1. TlScTe$_{2}$ (space group R-3m): DFT (PBE) Voigt–Reuss–Hill shear modulus 20.04 GPa, E$_{VRH}$ 49.99 GPa, C11 59.38 GPa, C12 17.07 GPa, C13 22.03 GPa, C33 55.67 GPa
2. Fe2Co3Ni3 (space group P-4m2): EAM (force field) Voigt–Reuss–Hill shear modulus 60.32 GPa, E$_{VRH}$ 160.7 GPa, C11 193.2 GPa, C12 143.7 GPa, C13 143.1 GPa, C33 193.0 GPa
3. TiSiC$_{2}$ (space group P3m1): PET-OMat-S+D3(BJ) (machine-learned potential) Voigt–Reuss–Hill shear modulus 61.61 GPa, E$_{VRH}$ 166.2 GPa, C11 334.8 GPa, C12 112.0 GPa, C13 97.22 GPa, C33 363.8 GPa
4. MnFe$_{2}$CoNi$_{8}$ (space group Pmm2): PET-OMat-S (machine-learned potential) Voigt–Reuss–Hill shear modulus 91.68 GPa, E$_{VRH}$ 233.2 GPa
5. HfZrSiGe (space group Pmma): MACE-MPA-0 (machine-learned potential) (remark: doubtful) Voigt–Reuss–Hill shear modulus 37.02 GPa, E$_{VRH}$ 101.5 GPa, maximum phonon frequency at Γ (simulation cell) 327.6 cm-1, VRH Poisson's ratio 0.370, longitudinal acoustic velocity (polycrystalline average) 4.652 km s⁻¹, polycrystalline transverse sound velocity 2.112 km s⁻¹
6. Al$_{2}$SeS (space group P-6m2): PET-OMat-S+D3(BJ) (machine-learned potential) Voigt–Reuss–Hill shear modulus 19.03 GPa, E$_{VRH}$ 47.67 GPa, C11 97.97 GPa, C12 29.49 GPa, C13 11.03 GPa, C33 34.34 GPa
7. Ag$_{2}$ZnSnS$_{4}$ (silver zinc tin sulfide) (space group Pmn2$_{1}$): PET-MAD-S 1.6 (machine-learned potential) Voigt–Reuss–Hill shear modulus 14.95 GPa, E$_{VRH}$ 41.22 GPa, ΔE (vs. I-4 phase) 9.94 meV/atom, VRH Poisson's ratio 0.379, longitudinal acoustic velocity (polycrystalline average) 4.015 km s⁻¹, polycrystalline transverse sound velocity 1.772 km s⁻¹
8. RbPbI$_{2}$Br (space group P4/mmm): PET-OMat-S (machine-learned potential) Voigt–Reuss–Hill shear modulus 6.65 GPa, E$_{VRH}$ 17.58 GPa, maximum phonon frequency at Γ (simulation cell) 77.28 cm-1, ΔE (vs. Pmmm phase) -10.08 meV/atom
9. BaSnO$_{3}$ (barium tin oxide) (space group Pm-3m), constrained to the BaPbO$_{3}$ lattice: DFT-LDA Voigt–Reuss–Hill shear modulus 75.12 GPa, E$_{VRH}$ 176.5 GPa, C11 179.0 GPa, C12 46.11 GPa, C44 81.53 GPa, VRH Poisson's ratio 0.175; vs measured: unstrained BaSnO3 (Pm-3m): shear modulus 99.9 GPa (ceramic, 298 K, 95% dense); unstrained BaSnO3 (cubic, Pm-3m): Young's modulus 244 GPa (ceramic, 298 K, about 95% dense), Poisson's ratio 0.22 (ceramic)
10. CdHg4Te5 (space group Imm2): r2SCAN meta-GGA Voigt–Reuss–Hill shear modulus 13.74 GPa, E$_{VRH}$ 36.99 GPa, VRH Poisson's ratio 0.346, longitudinal acoustic velocity (polycrystalline average) 2.837 km s⁻¹, polycrystalline transverse sound velocity 1.376 km s⁻¹, elastic Debye temperature θ$_{D}$ 140.0 K; vs measured: Hg0.8Cd0.2Te (alloy, F-43m): Young's modulus 48.1 GPa (single crystal, (111) face, Bridgman-grown)
11. In (indium) (space group Fm-3m): MACE-MPA-0 (machine-learned potential) Voigt–Reuss–Hill shear modulus 3.28 GPa, E$_{VRH}$ 9.47 GPa, C11 31.07 GPa, C12 28.15 GPa, C44 5.58 GPa, VRH Poisson's ratio 0.446; vs measured: In (I4/mmm): Poisson's ratio 0.45 (cast); In (face-centered tetragonal, I4/mmm): Young's modulus 11 GPa (298 K); In (face-centred tetragonal, I4/mmm): shear modulus 3.73 GPa
12. anatase-type zirconium oxide: DFT (PBE) Voigt–Reuss–Hill shear modulus 39.53 GPa, E$_{VRH}$ 110.2 GPa, C11 309.0 GPa, C12 104.4 GPa, C13 134.3 GPa; vs measured: ZrO2 (monoclinic, P21/c): shear modulus 97 GPa (polycrystal, extrapolated to zero porosity); ZrO2 (phase not stated): Young's modulus 200 GPa (ceramic, in tension)
13. Pb$_{2}$TiSnO$_{6}$ (space group Amm2): SevenNet-0 (machine-learned potential) Voigt–Reuss–Hill shear modulus 32.02 GPa, E$_{VRH}$ 83.87 GPa
14. Hg$_{6}$SSe$_{4}$Te (space group P3m1): DFT (PBE) (remark: doubtful) Voigt–Reuss–Hill shear modulus 11.81 GPa, E$_{VRH}$ 32.35 GPa, C11 56.48 GPa, C12 38.33 GPa, C13 27.57 GPa, C33 71.20 GPa
15. FeNiSi$_{4}$ (space group R-3m): MACE-MPA-0 (machine-learned potential) Voigt–Reuss–Hill shear modulus 42.41 GPa, E$_{VRH}$ 116.1 GPa, C11 222.6 GPa, C12 117.7 GPa, C13 101.3 GPa, C33 241.4 GPa
16. In$_{4}$P$_{2}$AsSb (space group Pm): r2SCAN meta-GGA (remark: doubtful) Voigt–Reuss–Hill shear modulus 27.45 GPa, E$_{VRH}$ 70.98 GPa, VRH Poisson's ratio 0.293, calculated Vickers hardness (empirical relation) 4.146 GPa, longitudinal acoustic velocity (polycrystalline average) 4.249 km s⁻¹, polycrystalline transverse sound velocity 2.301 km s⁻¹
17. Cd3SeTe2 (space group I-4m2): DFT-LDA Voigt–Reuss–Hill shear modulus 14.37 GPa, E$_{VRH}$ 39.45 GPa, C11 76.20 GPa, C12 34.19 GPa, C13 45.95 GPa
18. Hf$_{3}$CN$_{2}$ (space group Immm): PET-OMat-S (machine-learned potential) Voigt–Reuss–Hill shear modulus 158.4 GPa, E$_{VRH}$ 391.8 GPa, VRH Poisson's ratio 0.236, longitudinal acoustic velocity (polycrystalline average) 5.873 km s⁻¹, polycrystalline transverse sound velocity 3.451 km s⁻¹, elastic Debye temperature θ$_{D}$ 497.8 K
19. beta-mercuric sulfide (space group F-43m): DFT (PBEsol) Voigt–Reuss–Hill shear modulus 15.21 GPa, E$_{VRH}$ 42.09 GPa, C11 70.44 GPa, C12 55.01 GPa, C44 23.91 GPa, VRH Poisson's ratio 0.383; vs measured: C11 81.3 GPa (β, 300 K), C12 62.2 GPa (cubic), C44 26.4 GPa (cubic)
20. Mn$_{2}$Fe$_{2}$Ni (space group Fmm2): MEAM (force field) Voigt–Reuss–Hill shear modulus 42.10 GPa, E$_{VRH}$ 116.0 GPa
21. Mg$_{4}$ZnO$_{5}$ (space group I4/mmm): MACE-MPA-0 (machine-learned potential) Voigt–Reuss–Hill shear modulus 100.6 GPa, E$_{VRH}$ 247.6 GPa, C11 302.5 GPa, C12 56.23 GPa, C13 102.4 GPa, C33 251.3 GPa
22. Cu$_{2}$InGaO$_{4}$ (space group P-3m1): MACE-MPA-0 (machine-learned potential) Voigt–Reuss–Hill shear modulus 43.82 GPa, E$_{VRH}$ 118.1 GPa, C11 176.9 GPa, C12 83.61 GPa, C13 87.23 GPa, C33 336.8 GPa
23. diamond cubic Si (space group Fd-3m): Tersoff (force field) Voigt–Reuss–Hill shear modulus 57.13 GPa, E$_{VRH}$ 143.8 GPa, C11 169.3 GPa, C12 64.18 GPa, C44 60.39 GPa, VRH Poisson's ratio 0.259; vs measured: shear modulus 65.97 GPa (298 K), Young's modulus 179 GPa, C11 165.78 GPa (single crystal, 298 K), C12 63.9 GPa (cubic, single crystal, 298 K), C44 79.6 GPa (diamond, single crystal, pure), Poisson's ratio 0.28 (diamond cubic, 300 K, (100) orientation)
24. Sn$_{3}$N$_{4}$ (tin(IV) nitride) (space group I-43d): DFT (PBE) Voigt–Reuss–Hill shear modulus 43.66 GPa, E$_{VRH}$ 111.1 GPa, C11 107.6 GPa, C12 68.32 GPa, C44 73.95 GPa; vs measured: Sn3N4 (γ, spinel, Fd-3m): shear modulus 64 GPa (nanoindentation)
25. MgZnO$_{2}$ (space group R-3m): SevenNet-0 (machine-learned potential) Voigt–Reuss–Hill shear modulus 65.87 GPa, E$_{VRH}$ 173.5 GPa, energy difference ΔE relative to Cmmm (form 1) 4.450 meV/atom
26. WMoP3N (space group Cm): PET-MAD-S 1.6 (machine-learned potential) Voigt–Reuss–Hill shear modulus 118.1 GPa, E$_{VRH}$ 284.6 GPa, VRH Poisson's ratio 0.205, longitudinal acoustic velocity (polycrystalline average) 6.327 km s⁻¹, polycrystalline transverse sound velocity 3.854 km s⁻¹, elastic Debye temperature θ$_{D}$ 532.8 K
27. TaNb2P3 (space group I4/mmm): PET-OMAD-S (machine-learned potential) Voigt–Reuss–Hill shear modulus 49.24 GPa, E$_{VRH}$ 134.9 GPa, C11 259.7 GPa, C12 198.3 GPa, C13 84.94 GPa, C33 305.3 GPa
28. Ti$_{4}$CrN$_{5}$ (space group I4/m): SevenNet-l3i5 (machine-learned potential) Voigt–Reuss–Hill shear modulus 110.1 GPa, E$_{VRH}$ 288.5 GPa, C11 423.6 GPa, C12 174.0 GPa, C13 161.0 GPa, C33 448.0 GPa
29. Ti (titanium) (space group Fm-3m): EAM (force field) Voigt–Reuss–Hill shear modulus 34.05 GPa, E$_{VRH}$ 91.59 GPa, C11 120.0 GPa, C12 87.88 GPa, C44 56.03 GPa; vs measured: Ti (P63/mmc): shear modulus 45 GPa; Ti (hcp, P63/mmc): Young's modulus 117 GPa
30. Ca$_{2}$TiMnO$_{6}$ (space group P4/mmm): PET-OMat-S (machine-learned potential) Voigt–Reuss–Hill shear modulus 103.2 GPa, E$_{VRH}$ 255.6 GPa, C11 307.3 GPa, C12 114.4 GPa, C13 80.35 GPa, C33 303.1 GPa
31. FeCoNi$_{6}$ (space group P4/mmm): MEAM (force field) Voigt–Reuss–Hill shear modulus 91.54 GPa, E$_{VRH}$ 236.6 GPa, C11 271.5 GPa, C12 150.5 GPa, C13 147.2 GPa, C33 276.4 GPa
32. GaAlNP (space group R3m): PET-OMat-S (machine-learned potential) Voigt–Reuss–Hill shear modulus 60.63 GPa, E$_{VRH}$ 153.0 GPa, C11 192.4 GPa, C12 53.74 GPa, C13 58.97 GPa, C33 241.5 GPa